DFT results

According to vdW-DF-cx, CdHfMgZn [Pmmm] has a density of states within about 0.4 eV of the Fermi level of 0.432 states/eV per atom.
At the LDA level, Al9CuRh5 [R3] (6 GPa) shows a density of states within about 0.4 eV of the Fermi level of 0.421 states/eV per atom.
According to r²SCAN+D3(BJ)-ATM, tetragonal Ge3Nb5 (under biaxial strain of +1% in the (100) plane) has a density of states within about 0.4 eV of the Fermi level of 0.422 states/eV per atom.
According to r2SCAN, Nb2O9Pb3Zr [Cm] has a density of states within about 0.4 eV of the Fermi level of 0.308 states/eV per atom.
According to PBEsol, MoRuTa6W4 [Imm2] has a density of states within about 0.4 eV of the Fermi level of 0.544 states/eV per atom.
According to MS0, MoNbSe8W2 [P3m1] has a density of states within about 0.4 eV of the Fermi level of 0.232 states/eV per atom.
At the rev-vdW-DF2 level, Se10SnZr4 [C2/m] shows a density of states within about 0.4 eV of the Fermi level of 0.166 states/eV per atom.
At the PBEsol level, NiPtSi4Zr2 [Cmc21] (under biaxial strain of +2.25% in the (001) plane) shows a density of states within about 0.4 eV of the Fermi level of 0.505 states/eV per atom, an energy relative to the unstrained cell of 11.19 meV/atom and a mean in-plane stress, positive in tension of 4.931 GPa.
At the HISS level, NbTa6W5 [Immm] (under biaxial strain of -1% in the (001) plane) shows a density of states within about 0.4 eV of the Fermi level of 0.708 states/eV per atom, an energy relative to the unstrained cell of 2.251 meV/atom and a mean in-plane stress, positive in tension of -2.738 GPa.
At the PBEsol level, Ge3Mg2S6Zn [P2/m] (3 GPa) shows a density of states within about 0.4 eV of the Fermi level of 0.061 states/eV per atom.
According to HSE06, GePt2SiTi2 [P21/m] (8 GPa) (remark: doubtful: the average over energy may be far from the value at the Fermi level itself, and can even change the other way) has a density of states within about 0.4 eV of the Fermi level of 0.199 states/eV per atom.
At the r²SCAN-L level, Ge2Sc7Te2 [Imm2] ([001] axis strained uniaxially by +1.5%) shows a density of states within about 0.4 eV of the Fermi level of 0.958 states/eV per atom.
At the PBEsol level, CuNb16Pt [Cmmm] ((010) biaxial strain, ε∥ = +2.4%, ε⊥ = 0) shows a density of states within about 0.4 eV of the Fermi level of 1.032 states/eV per atom, an energy relative to the unstrained cell of 23.94 meV/atom and a mean in-plane stress, positive in tension of 8.744 GPa.
According to PBEsol, In2Ir2NiSiTi3 [Ama2] has a density of states within about 0.4 eV of the Fermi level of 0.466 states/eV per atom and an energy relative to the Amm2 order of 28.93 meV/atom.
According to r2SCAN, Fe4TaW [P-3m1] has a density of states within about 0.4 eV of the Fermi level of 0.817 states/eV per atom, a spin polarisation near the Fermi level of 8.05 % and a largest spin moment on one atom of 2.660 μB.
According to HSE06, HfNi [P31m] has a density of states within about 0.4 eV of the Fermi level of 0.595 states/eV per atom.
At the HSE06 level, AlTeS [P21/c] (+4.5% shear strain between [010] and [001]) shows a density of states within about 0.4 eV of the Fermi level of 0.169 states/eV per atom.
At the HSE06 level, Cu6NiPt3Sc6 [P-6] (6 GPa) shows a density of states within about 0.4 eV of the Fermi level of 0.488 states/eV per atom.
According to HSE06, Mg4NiPtS8 [C2/m] ([100] axis strained uniaxially by -0.8%) (remark: doubtful: the average over energy may be far from the value at the Fermi level itself, and can even change the other way) has a density of states within about 0.4 eV of the Fermi level of 0.155 states/eV per atom.
At the PBEsol level, LuScNb2Si2 [Ima2] shows a density of states within about 0.4 eV of the Fermi level of 0.726 states/eV per atom.
At the HSE06 level, In2S3Sn3Te3 [R3m] (in the In2Ge3S3Te3 lattice) shows a density of states within about 0.4 eV of the Fermi level of 0.248 states/eV per atom.
According to HSE06, AuCuIr4Zn6 [C2/m] (C2/m site ordering) (remark: doubtful) has a density of states within about 0.4 eV of the Fermi level of 0.171 states/eV per atom.
At the optPBE-vdW level, VPtAl [P63/mmc] (spins alternating (0001) planes) shows a density of states within about 0.4 eV of the Fermi level of 0.866 states/eV per atom and an energy relative to the ferromagnetic start of -92.66 meV per V atom.
According to r²SCAN+SOC, K2N6TaZr [I4/mmm] has a density of states within about 0.4 eV of the Fermi level of 0.999 states/eV per atom.